Calculated properties

| Compound | Symmetry | System | Functional | Remark | Result |
|---|---|---|---|---|---|
| c-boron phosphide | - | F at the P position, charge state -1, 1 unpaired electron, off-center F, free-carrier scattering neglected, defect concentration 1×10²⁰ cm⁻³ | PBEsol (partly with r²SCAN force constants) + T-matrix and Boltzmann transport | the same calculation in r2SCAN missed its lab check on dopants that give free carriers; leaves out scattering by the defect's spin or reorientation; from a small supercell, whose images affect the defect strongly | phonon thermal conductivity kph at 300 K for a Casimir length of 20 nm 23.6 W m-1 K-1; phonon thermal conductivity kph at 300 K for a Casimir length of 100 nm 46.0 W m-1 K-1; phonon thermal conductivity kph at 300 K for a Casimir length of 1000 nm 73.3 W m-1 K-1 |
| zinc blende gallium arsenide | F-43m | Ir at the Ga position, neutral charge state | r²SCAN + T-matrix and Boltzmann transport | this method missed its lab check; rough, as its electronic state depends on the k-points; rough, as its distortion may be an artifact of one k-point | lattice heat conductivity for 1 × 10¹⁷ defects per cubic centimetre at 300 K 42.2 W m-1 K-1; lattice component of the thermal conductivity at 300 K with 1 × 10¹⁸ defects per cm³ 39.5 W m-1 K-1; lattice thermal conductivity at 300 K for a defect concentration of 1 × 10¹⁹ cm⁻³ 30.3 W m-1 K-1; lattice heat conductivity for 1 × 10²⁰ defects per cubic centimetre at 300 K 14.7 W m-1 K-1; lattice thermal conductivity (LTC) with 1 × 10^21 defects/cm^3 at T = 300 K 3.99 W m-1 K-1 |
| c-indium(III) oxide | - | Ru at the In position, indium site with S6 site symmetry, charge +2, 3 unpaired electrons, no scattering by free carriers, 1e20 defects per cm³ | HSE06 (partly with r²SCAN force constants) + T-matrix and Boltzmann transport | the same calculation in r2SCAN missed its lab check on dopants that give free carriers; leaves out scattering by the defect's spin or reorientation; the change in the bonds probably reaches beyond the atoms calculated | lattice thermal conductivity at 300 K with defect scattering from the mass difference only 12.7 W m-1 K-1 |
| zinc blende ZnSe | F-43m | F at the Se position, q = +1, F relaxed off-site, no electron–phonon scattering, defect density 1e20 cm⁻³ | HSE06 (partly with r²SCAN force constants) + T-matrix and Boltzmann transport | the same calculation in r2SCAN missed its lab check on dopants that give free carriers; the defect's scattering is probably a little low | κ_lat at 300 K with the defect modeled as a pure force-constant perturbation 8.67 W m-1 K-1 |
| 4H-silicon carbide | - | interstitial Pt, 4H structure with 1e20 cm⁻³ charge-neutral defects, mean over crystal directions | PBEsol (partly with r²SCAN force constants) + T-matrix and Boltzmann transport | the same calculation in r2SCAN missed its lab check; from a small supercell, whose images affect the defect strongly | phonon thermal conductivity at 300 K including only the defect's force-constant perturbation and not its mass 150 W m-1 K-1 |
| m-hafnia | - | As at the O position, threefold-coordinated O site, charge state +1, As relaxed off-site into an interstitial–vacancy-like configuration, free-carrier scattering neglected, defect concentration 1×10²⁰ cm⁻³, directionally averaged | r²SCAN + T-matrix and Boltzmann transport | this method missed its lab check on dopants that give free carriers; the host's anharmonic force constants fit less well than usual | lattice thermal conductivity at 300 K with defect scattering from the mass difference only 12.5 W m-1 K-1 |
| wurtzite aluminum nitride | - | Ti at the Al position, charge state -1, 2 unpaired electrons, free-carrier scattering neglected, defect concentration 1 × 10²⁰ cm⁻³, directionally averaged | PBEsol (partly with r²SCAN force constants) + T-matrix and Boltzmann transport | the same calculation in r2SCAN missed its lab check on dopants that give free carriers; leaves out scattering by the defect's spin or reorientation | lattice thermal conductivity at 300 K with defect scattering from the mass difference only 236 W m-1 K-1 |
| zinc-blende AlP | F-43m | interstitial Ni, neutral | HSE06 (partly with r²SCAN force constants) + T-matrix and Boltzmann transport | the same calculation in r2SCAN missed its lab check; rough, as an atom is too loosely held to be harmonic | lattice heat conductivity for 1 × 10¹⁷ defects per cubic centimetre at 300 K 105 W m-1 K-1; lattice component of the thermal conductivity at 300 K with 1 × 10¹⁸ defects per cm³ 103 W m-1 K-1; lattice thermal conductivity at 300 K for a defect concentration of 1 × 10¹⁹ cm⁻³ 95.7 W m-1 K-1; lattice heat conductivity for 1 × 10²⁰ defects per cubic centimetre at 300 K 64.2 W m-1 K-1; lattice thermal conductivity (LTC) with 1 × 10^21 defects/cm^3 at T = 300 K 22.8 W m-1 K-1 |
| α-aluminum oxide | - | vanadium at the Al position, 1×10^20 uncharged defects per cm³, each with 2 unpaired electrons | r²SCAN + T-matrix and Boltzmann transport | this method missed its lab check; leaves out scattering by the defect's spin or reorientation | κL (⊥ c, 300 K) 35.7 W m-1 K-1; phonon thermal conductivity parallel to the c-axis at T = 300 K 36.6 W m-1 K-1 |
| wurtzite indium nitride | - | C at the N position, charge state 0, 1 unpaired electron, defect density 1e20 cm⁻³, isotropic average | HSE06 (partly with r²SCAN force constants) + T-matrix and Boltzmann transport | the same calculation in r2SCAN missed its lab check; leaves out scattering by the defect's spin or reorientation; rough, as its electronic state depends on the k-points | phonon thermal conductivity kph at 300 K for a Casimir length of 20 nm 10.5 W m-1 K-1; phonon thermal conductivity kph at 300 K for a Casimir length of 100 nm 22.2 W m-1 K-1; phonon thermal conductivity kph at 300 K for a Casimir length of 1000 nm 35.5 W m-1 K-1 |
| alpha-gallium(III) oxide | R-3c | N at the O position, defect charge +5, off-center N resembling an interstitial next to a vacancy, scattering by free carriers excluded, 1e20 defects per cm³, mean over crystal directions | r²SCAN + T-matrix and Boltzmann transport | this method missed its lab check on dopants that give free carriers | lattice thermal conductivity at 300 K with defect scattering from the mass difference only 16.3 W m-1 K-1 |
| MgO | Fm-3m | Bi on Mg's site, charge +3, no free-carrier scattering | PBEsol (partly with r²SCAN force constants) + T-matrix and Boltzmann transport | the same calculation in r2SCAN missed its lab check on dopants that give free carriers; the defect's scattering is probably a little low | lattice heat conductivity for 1 × 10¹⁷ defects per cubic centimetre at 300 K 54.2 W m-1 K-1; lattice component of the thermal conductivity at 300 K with 1 × 10¹⁸ defects per cm³ 53.7 W m-1 K-1; lattice thermal conductivity at 300 K for a defect concentration of 1 × 10¹⁹ cm⁻³ 49.5 W m-1 K-1; lattice heat conductivity for 1 × 10²⁰ defects per cubic centimetre at 300 K 32.2 W m-1 K-1; lattice thermal conductivity (LTC) with 1 × 10^21 defects/cm^3 at T = 300 K 10.7 W m-1 K-1 |
| beta-silicon nitride | - | Pb at the Si position, uncharged defects, mean over crystal directions | r²SCAN + T-matrix and Boltzmann transport | this method missed its lab check; rough, as it's largely extrapolated to long waves; this method makes the pure crystal's conductivity far too high | lattice thermal conductivity (LTC) with 1 × 10^21 defects/cm^3 at T = 300 K 14.6 W m-1 K-1 |
| ZnInGaO4 (indium gallium zinc oxide) | R3m | As at the O position, ordered cell, site: O, coordination: 1 Ga + 3 Zn, charge: 0, unpaired electrons: 1, defect conc.: 1E+20 cm-3, directional avg. | HSE06 (partly with r²SCAN force constants) + T-matrix and Boltzmann transport | the same calculation in r2SCAN missed its lab check; leaves out scattering by the defect's spin or reorientation; the real, disordered material conducts heat much less well | lattice thermal conductivity at 300 K with defect scattering from the mass difference only 22.9 W m-1 K-1; κ_lat at 300 K with the defect modeled as a pure force-constant perturbation 14.5 W m-1 K-1 |
| wurtzite zinc oxide | P6_3mc | Ba at the Zn position, neutral, defect concentration 1 × 10²⁰ cm⁻³ | r²SCAN + T-matrix and Boltzmann transport | this method missed its lab check; may not be converged in the phonon mesh | κL (⊥ c, 300 K) 24.0 W m-1 K-1; phonon thermal conductivity parallel to the c-axis at T = 300 K 28.3 W m-1 K-1 |
| zinc blende aluminum antimonide | - | Co at the Al position, defect charge -1, spin moment 3 μB, concentration 1·10²⁰ cm⁻³, neglecting scattering by free electrons and holes | r²SCAN + T-matrix and Boltzmann transport | this method missed its lab check on dopants that give free carriers; the defect's scattering is probably a little low; leaves out scattering by the defect's spin or reorientation | phonon thermal conductivity kph at 300 K for a Casimir length of 20 nm 5.53 W m-1 K-1; phonon thermal conductivity kph at 300 K for a Casimir length of 100 nm 14.1 W m-1 K-1; phonon thermal conductivity kph at 300 K for a Casimir length of 1000 nm 29.8 W m-1 K-1 |
| diamond (carbon) | - | Gd at a substitutional site, charge state q = 0, spin S = 1/2 | r²SCAN + T-matrix and Boltzmann transport | this method missed its lab check; leaves out scattering by the defect's spin or reorientation; the force constants are rough; its structure depends on the supercell's size | lattice heat conductivity for 1 × 10¹⁷ defects per cubic centimetre at 300 K 2260 W m-1 K-1; lattice component of the thermal conductivity at 300 K with 1 × 10¹⁸ defects per cm³ 2020 W m-1 K-1; lattice thermal conductivity at 300 K for a defect concentration of 1 × 10¹⁹ cm⁻³ 1200 W m-1 K-1; lattice heat conductivity for 1 × 10²⁰ defects per cubic centimetre at 300 K 291 W m-1 K-1; lattice thermal conductivity (LTC) with 1 × 10^21 defects/cm^3 at T = 300 K 45.2 W m-1 K-1 |
| BN | F-43m | interstitial Si, charge +2, no free-carrier scattering, 1e20 defects/cm³ | HSE06 (partly with r²SCAN force constants) + T-matrix and Boltzmann transport | the same calculation in r2SCAN missed its lab check on dopants that give free carriers; the defect's scattering is probably a little low; from a small supercell, whose images affect the defect strongly | phonon thermal conductivity kph at 300 K for a Casimir length of 20 nm 48.9 W m-1 K-1; phonon thermal conductivity kph at 300 K for a Casimir length of 100 nm 99.2 W m-1 K-1; phonon thermal conductivity kph at 300 K for a Casimir length of 1000 nm 144 W m-1 K-1 |
| cubic indium phosphide | F-43m | interstitial C, 1×10^20 uncharged defects per cm³, each with 2 unpaired electrons | HSE06 (partly with r²SCAN force constants) + T-matrix and Boltzmann transport | the same calculation in r2SCAN missed its lab check; leaves out scattering by the defect's spin or reorientation; rough, as an atom is too loosely held to be harmonic | phonon thermal conductivity kph at 300 K for a Casimir length of 20 nm 3.95 W m-1 K-1; phonon thermal conductivity kph at 300 K for a Casimir length of 100 nm 8.55 W m-1 K-1; phonon thermal conductivity kph at 300 K for a Casimir length of 1000 nm 15.7 W m-1 K-1 |
| B3 aluminum arsenide | - | Cr at the Al position, defect charge -1, spin moment 4 μB, concentration 1·10²⁰ cm⁻³, neglecting scattering by free electrons and holes | PBEsol (partly with r²SCAN force constants) + T-matrix and Boltzmann transport | the same calculation in r2SCAN missed its lab check on dopants that give free carriers; the defect's scattering is probably a little low; leaves out scattering by the defect's spin or reorientation; from a small supercell, whose images affect the defect strongly; sensitive to a small gap between the defect's levels | κ_lat at 300 K with the defect modeled as a pure force-constant perturbation 20.4 W m-1 K-1 |
| gallium antimonide-I | - | Cl at the Sb position, charge state +2, free-carrier scattering neglected | r²SCAN + T-matrix and Boltzmann transport | this method missed its lab check on dopants that give free carriers; the defect's scattering is probably a little low; rough, as an atom is too loosely held to be harmonic | lattice heat conductivity for 1 × 10¹⁷ defects per cubic centimetre at 300 K 35.3 W m-1 K-1; lattice component of the thermal conductivity at 300 K with 1 × 10¹⁸ defects per cm³ 30.5 W m-1 K-1; lattice thermal conductivity at 300 K for a defect concentration of 1 × 10¹⁹ cm⁻³ 20.3 W m-1 K-1; lattice heat conductivity for 1 × 10²⁰ defects per cubic centimetre at 300 K 9.02 W m-1 K-1; lattice thermal conductivity (LTC) with 1 × 10^21 defects/cm^3 at T = 300 K 2.72 W m-1 K-1 |
| diamond cubic Si | Fd-3m | interstitial Ta, charge +2, 3 unpaired electrons, no free-carrier scattering, 1e20 defects/cm³ | r²SCAN + T-matrix and Boltzmann transport | this method missed its lab check on dopants that give free carriers; leaves out scattering by the defect's spin or reorientation | phonon thermal conductivity at 300 K including only the defect's force-constant perturbation and not its mass 109 W m-1 K-1 |
| cubic indium arsenide | F-43m | Br at the As position, charge state +2, free-carrier scattering neglected, defect concentration 1 × 10²⁰ cm⁻³ | HSE06 (partly with r²SCAN force constants) + T-matrix and Boltzmann transport | the same calculation in r2SCAN missed its lab check on dopants that give free carriers; the defect's scattering is probably a little low | κ_lat at 300 K with the defect modeled as a pure force-constant perturbation 13.7 W m-1 K-1 |
| cassiterite (tin dioxide) | - | P at the O position, defect charge +3, off-center P resembling an interstitial next to a vacancy, scattering by free carriers excluded, 1e20 defects per cm³, mean over crystal directions | HSE06 (partly with r²SCAN force constants) + T-matrix and Boltzmann transport | the same calculation in r2SCAN missed its lab check on dopants that give free carriers; the defect's scattering is probably a little low | phonon thermal conductivity kph at 300 K for a Casimir length of 20 nm 7.89 W m-1 K-1; phonon thermal conductivity kph at 300 K for a Casimir length of 100 nm 11.4 W m-1 K-1; phonon thermal conductivity kph at 300 K for a Casimir length of 1000 nm 15.6 W m-1 K-1 |
| wurtzite beryllium oxide | - | As at the O position, charge state 0, 1 unpaired electron, defect density 1e20 cm⁻³, isotropic average | HSE06 (partly with r²SCAN force constants) + T-matrix and Boltzmann transport | the same calculation in r2SCAN missed its lab check; leaves out scattering by the defect's spin or reorientation; from a small supercell, whose images affect the defect strongly | phonon thermal conductivity kph at 300 K for a Casimir length of 20 nm 39.1 W m-1 K-1; phonon thermal conductivity kph at 300 K for a Casimir length of 100 nm 72.8 W m-1 K-1; phonon thermal conductivity kph at 300 K for a Casimir length of 1000 nm 102 W m-1 K-1 |
| zinc blende gallium phosphide | - | interstitial Al, charge state +1, free-carrier scattering neglected | PBEsol (partly with r²SCAN force constants) + T-matrix and Boltzmann transport | the same calculation in r2SCAN missed its lab check on dopants that give free carriers; the defect's scattering is probably a little low; may not be converged in the phonon mesh | lattice heat conductivity for 1 × 10¹⁷ defects per cubic centimetre at 300 K 96.2 W m-1 K-1; lattice component of the thermal conductivity at 300 K with 1 × 10¹⁸ defects per cm³ 90.2 W m-1 K-1; lattice thermal conductivity at 300 K for a defect concentration of 1 × 10¹⁹ cm⁻³ 65.6 W m-1 K-1; lattice heat conductivity for 1 × 10²⁰ defects per cubic centimetre at 300 K 33.1 W m-1 K-1; lattice thermal conductivity (LTC) with 1 × 10^21 defects/cm^3 at T = 300 K 14.7 W m-1 K-1 |
| zinc blende Ge0.5Si0.5 | - | Ir at the Si position, ordered model, q = +1, n_def = 1×10²⁰ cm⁻³, without phonon-carrier scattering | r²SCAN + T-matrix and Boltzmann transport | this method missed its lab check on dopants that give free carriers; the real, disordered material conducts heat much less well | phonon thermal conductivity kph at 300 K for a Casimir length of 20 nm 7.79 W m-1 K-1; phonon thermal conductivity kph at 300 K for a Casimir length of 100 nm 15.3 W m-1 K-1; phonon thermal conductivity kph at 300 K for a Casimir length of 1000 nm 24.1 W m-1 K-1 |
| monoclinic zirconium dioxide | P2_1/c | Ge at the Zr position, q = 0, Nd = 1×10²⁰ cm⁻³, lattice parameters ordered a < b < c | PBEsol (partly with r²SCAN force constants) + T-matrix and Boltzmann transport | the same calculation in r2SCAN missed its lab check; the host's anharmonic force constants fit less well than usual | κL along a at 300 K 9.56 W m-1 K-1; phonon thermal conductivity in the b direction at 300 K 11.2 W m-1 K-1; lattice thermal conductivity perpendicular to the ab plane at 300 K 8.52 W m-1 K-1 |
| rutile germania | - | interstitial Mg, defects of charge +2 at 1×10²⁰ cm⁻³, no scattering by free electrons or holes, mean over crystal directions | PBEsol (partly with r²SCAN force constants) + T-matrix and Boltzmann transport | the same calculation in r2SCAN missed its lab check on dopants that give free carriers; the defect's scattering is probably a little low | phonon thermal conductivity kph at 300 K for a Casimir length of 20 nm 10.6 W m-1 K-1; phonon thermal conductivity kph at 300 K for a Casimir length of 100 nm 16.6 W m-1 K-1; phonon thermal conductivity kph at 300 K for a Casimir length of 1000 nm 23.7 W m-1 K-1 |